Simulation summary

Formula & Method & Formation energy from the elements [eV/atom] & observed \\
\hline
rock-salt scandium monoarsenide & PET-OMAD-S (machine-learned potential) & -1.42 & formation enthalpy -65.2 kcal/mol (NaCl structure) \\